Calculated properties

Crystal & Space group & Theory & Remark & Result \\
\hline
NbC/AlN/GaN structure under −2.4% strain with a 13-monolayer AlN barrier and In in channel plane 4 & - & LDA & planes in order from the GaN & 2DEG density 23.4 10¹²/cm²; smallest buckling amplitude among the nitride planes 0.58 angstrom; 2DEG depth 7.77 angstrom \\
Cs2Cu7Te2Se4 & P4mm, tetragonal & r²SCAN & - & magnetic moment 0.00 μ_B/atom \\